DFT results

* LiAlSe2 (I-42d, tetragonal): PBEsol E$_{form}$ -1.06 eV/atom
* trigonal TaSn$_3$S$_2$Se$_6$ (P3m1, No. 156): HSE06 (remark: doubtful: it includes the strain energy of another functional's geometry) E$_{form}$ -0.49 eV/atom
* hexagonal SrGa$_2$P$_2$ (P6$_3$/mmc, No. 194): PBEsol E$_{form}$ -0.67 eV/atom
* Ti4Mn (I4/m): PBEsol E$_{form}$ -0.14 eV/atom
* Zr2NbSnS8 (P2/m): rVV10 E$_{form}$ -1.22 eV/atom
* rhombohedral BaReF$_6$ (R$\bar{3}$, No. 148): r2SCAN (remark: doubtful: it includes the strain energy of another functional's geometry) E$_{form}$ -3.04 eV/atom
* monoclinic BeZnTe$_2$ (Pm, No. 6), Pm ordered phase, 58% dissimilar pairs: PBEsol E$_{form}$ -0.36 eV/atom
* Ti4Ru2CoCu (Amm2): PET-OMat-S (machine-learned potential) E$_{form}$ -0.47 eV/atom